{"compound": "a-InGaZnO₄ model prepared by cooling at 270 K/ps", "system": "O atom (bonded to 1 In, 1 Ga and 1 Zn at 1.83 to 2.07 Å) (the lower in coupling of 2 such), quenched sample no. 1, free of defects", "method": "DFT-r2SCAN", "remark": "such values missed their lab check; a learned potential made the glass", "oxygen-17 quadrupolar coupling C_Q [MHz]": -5.73, "quadrupolar asymmetry": 0.81}